Simulation summary

crystal & space group & system & theory & remark & result \\
\hline
(001)-oriented Al$_{3}$Ti surface & #139 & outer planes as cut: Al2/AlTi/Al2/AlTi at depths of 0.0/2.2/4.3/6.5 Å, axes: 3.8 × 3.8 × 8.6 Å & optB88-vdW//rev-vdW-DF2 & not checked against measurements & work function 4.38 eV \\
Al & Fm-3m & cleavage through a sheet of Cu on Al sites in the (111) plane, 3.63 Cu per nm² or 1 per 4 primitive cells of the plane, neutral cell, cut between atomic planes 2.30 Å apart, with Cu on the relaxed surface after cleaving & DFT-r2SCAN & - & work function (of the face with Cu) 4.11 eV \\